Calculated properties

harmonic transition-state theory on RPBE//rev-vdW-DF2 run on CH3C(CH)NC(CH3)(O)NC(CH2)CH2* dissociation to CH3C(CH)NC(CH3)NC(CH2)CH2* + O* at the (111) surface of copper finished: log10 of the rate constant of the forward reaction in s⁻¹ at 200 °C = 9.5, log10 of the rate constant of the forward reaction in s⁻¹ at 300 °C = 10.2, log10 of the rate constant of the forward reaction in s⁻¹ at 400 °C = 10.6, log10 of the site-normalized backward rate constant in s⁻¹ at unit coverages, 300 °C = 1.3
harmonic transition-state theory on optB88-vdW//rev-vdW-DF2 run on splitting of surface-bound SiBrI2 into surface-bound SiI2 and one bromine adatom on the silicon/titanium-terminated (131) face of C54 TiSi2 (a-axis shortest, c-axis longest) (remark: the same calculation in rev-vdW-DF2 missed its lab check on barriers) finished: log10 of the rate constant of the forward reaction in s⁻¹ at 200 °C = 11.1, log10 of the rate constant of the forward reaction in s⁻¹ at 300 °C = 11.3, log10 of the rate constant of the forward reaction in s⁻¹ at 400 °C = 11.5, log10 of the site-normalized backward rate constant in s⁻¹ at unit coverages, 300 °C = 7.2
harmonic transition-state theory on RPBE//rev-vdW-DF2 run on reaction Rh(acac)(cod)* → Rh(acac)* + cod* on Rh(111) precovered with 10.2 Si per nm², 1.57 nm² cell, acac: acetylacetonate, cod: 1,5-cyclooctadiene (remark: a bond is so stretched that an adsorbate may be little more than its pieces; an adsorbed state may be short-lived; the barrier may be far too high, as the path may not begin at the reactant's lowest pose; the surface itself rearranges; only an estimate, as no saddle converged; may be too fast, as any rise to the separated fragments isn't counted) finished: log10 of the rate constant of the forward reaction in s⁻¹ at 200 °C = -5.0, log10 of the rate constant of the forward reaction in s⁻¹ at 300 °C = -1.7, log10 of the rate constant of the forward reaction in s⁻¹ at 400 °C = 0.6
harmonic transition-state theory on rev-vdW-DF2 run on MoCl4* dissociation to MoCl3* + Cl* at the (321) surface of molybdenum (remark: this method missed its lab check on barriers; it probably has a faster way to split; a reactant or product has no intact minimum; further bonds break past the saddle) finished: log10 of the rate constant of the forward reaction in s⁻¹ at 200 °C = 11.8, log10 of the rate constant of the forward reaction in s⁻¹ at 300 °C = 11.9, log10 of the rate constant of the forward reaction in s⁻¹ at 400 °C = 12.0, log10 of the probability of reaction per surface impingement from the gas at 300 °C = 0.0
harmonic transition-state theory on RPBE//rev-vdW-DF2 run on the reaction cyclo[C(CC)CCCHCHCH]* → cyclo[C(C)CCCHCHCH]* + C* on Ru(10-15) finished: log10 of the rate constant of the forward reaction in s⁻¹ at 200 °C = -2.5, log10 of the rate constant of the forward reaction in s⁻¹ at 300 °C = 0.2, log10 of the rate constant of the forward reaction in s⁻¹ at 400 °C = 2.2, log10 of the site-normalized backward rate constant in s⁻¹ at unit coverages, 300 °C = -0.9
harmonic transition-state theory on RPBE//rev-vdW-DF2 run on CH3CH2CH2CH2* dissociation to CH3CH2CHCH2* + H* at the (111) surface of iridium finished: log10 of the rate constant of the forward reaction in s⁻¹ at 200 °C = 7.6, log10 of the rate constant of the forward reaction in s⁻¹ at 300 °C = 8.5, log10 of the rate constant of the forward reaction in s⁻¹ at 400 °C = 9.2, log10 of the site-normalized backward rate constant in s⁻¹ at unit coverages, 300 °C = 6.1
harmonic transition-state theory on RPBE//rev-vdW-DF2 run on SiHCH3* → SiCH3* + H* on the Si-terminated Mo3Si(110) surface finished: log10 of the rate constant of the forward reaction in s⁻¹ at 200 °C = 10.2, log10 of the rate constant of the forward reaction in s⁻¹ at 300 °C = 10.8, log10 of the rate constant of the forward reaction in s⁻¹ at 400 °C = 11.3
harmonic transition-state theory on rev-vdW-DF2 run on SiCl(a) + H(a) → HCl(a) + Si(a) on W(110) (remark: this method missed its lab check on barriers; only an estimate, as no saddle converged) finished: 200 °C forward rate constant per site at unit coverages, log10(k/s⁻¹) = -10.0, 300 °C forward rate constant per site at unit coverages, log10(k/s⁻¹) = -5.9, 400 °C forward rate constant per site at unit coverages, log10(k/s⁻¹) = -2.9, log10 of the site-normalized backward rate constant in s⁻¹ at unit coverages, 300 °C = 7.8
harmonic transition-state theory on optB88-vdW//rev-vdW-DF2 run on Co(CH2CHCH2)(CO)2* → Co(CH2CHCH2)(CO)* + CO* on Al/Co-terminated CoAl(110) (remark: the same calculation in rev-vdW-DF2 missed its lab check on barriers; an earlier saddle may be higher) finished: log10 of the rate constant of the forward reaction in s⁻¹ at 200 °C = 10.1, log10 of the rate constant of the forward reaction in s⁻¹ at 300 °C = 10.7, log10 of the rate constant of the forward reaction in s⁻¹ at 400 °C = 11.1, log10 of the site-normalized backward rate constant in s⁻¹ at unit coverages, 300 °C = 9.7
harmonic transition-state theory on optB88-vdW//rev-vdW-DF2 run on SiClOC(CH3)(CHC(CH3)(O))* → acac* + SiCl* on the Si-terminated NiSi2(111) surface, acac: acetylacetonate (remark: the same calculation in rev-vdW-DF2 missed its lab check on barriers) finished: log10 of the rate constant of the forward reaction in s⁻¹ at 200 °C = 1.5, log10 of the rate constant of the forward reaction in s⁻¹ at 300 °C = 3.7, log10 of the rate constant of the forward reaction in s⁻¹ at 400 °C = 5.3, log10 of the site-normalized backward rate constant in s⁻¹ at unit coverages, 300 °C = 7.9
harmonic transition-state theory on optB88-vdW//rev-vdW-DF2 run on CH3CH(CH3)NCH2* → CH3CH(CH3)NCH* + H* on Al/Ni-terminated NiAl(110) (remark: the same calculation in rev-vdW-DF2 missed its lab check on barriers) finished: log10 of the rate constant of the forward reaction in s⁻¹ at 200 °C = 8.6, log10 of the rate constant of the forward reaction in s⁻¹ at 300 °C = 9.4, log10 of the rate constant of the forward reaction in s⁻¹ at 400 °C = 9.9, log10 of the site-normalized backward rate constant in s⁻¹ at unit coverages, 300 °C = 7.8, log10 of the probability of reaction per surface impingement from the gas at 300 °C = 0.0
harmonic transition-state theory on rev-vdW-DF2 run on reaction Mo(CH3C(CH2)(CH3)N)((CH3)3CN)* → Mo((CH3)3CN)* + CH3C(CH2)(CH3)N* on Si-terminated tetragonal MoSi2(112) (remark: this method missed its lab check on barriers; a much lower path may exist; no saddle, and the path may rise further) finished: log10 of the rate constant of the forward reaction in s⁻¹ at 200 °C = 1.0, log10 of the rate constant of the forward reaction in s⁻¹ at 300 °C = 3.0, log10 of the rate constant of the forward reaction in s⁻¹ at 400 °C = 4.4
harmonic transition-state theory on RPBE//rev-vdW-DF2 run on the reaction CH3NH2* → CH3NH* + H* on Ni/Si-terminated NiSi(111) finished: log10 of the rate constant of the forward reaction in s⁻¹ at 200 °C = 6.0, log10 of the rate constant of the forward reaction in s⁻¹ at 300 °C = 7.2, log10 of the rate constant of the forward reaction in s⁻¹ at 400 °C = 8.1, log10 of the site-normalized backward rate constant in s⁻¹ at unit coverages, 300 °C = 1.8, log10 of the probability of reaction per surface impingement from the gas at 300 °C = -2.7